Calculated properties

Q: What does r2SCAN+rVV10 give for the reaction O-H* + Ge2H6 → O-GeH2(GeH3)* + H2 on dried amorphous SiO₂ with 1.4 × 10¹⁴ free OH/cm² and strained, exposed surface Si (in-plane cell area 1.45 nm²) (remark: one patch of a glass that a learned potential made; the slab has a lower form)?
A: The partial charge of the reacting O atom at the transition state from Bader analysis is -1.51 e and the partial charge of the reacting Ge atom at the transition state from Bader analysis is 1.17 e.

Task: estimate the r2SCAN+rVV10 result for the reaction O-H* + MoO2Cl2 → O-MoO2Cl* + HCl at a full inhibitor layer of methanesulfonic acid (bound by MeSO3H + OH* → CH3SO3* + H2O; 3.6 per nm²) on amorphous Al2O3 with 7.2 OH per nm² (1.11 nm² cell) (remark: one patch of a glass that a learned potential made; the slab has a lower form).
Answer: partial charge of the reacting O atom at the transition state from Bader analysis -1.48 e, partial charge of the reacting H atom at the transition state from Bader analysis 0.48 e, partial charge of the reacting Mo atom at the transition state from Bader analysis 2.62 e and partial charge of the reacting Cl atom at the transition state from Bader analysis -0.50 e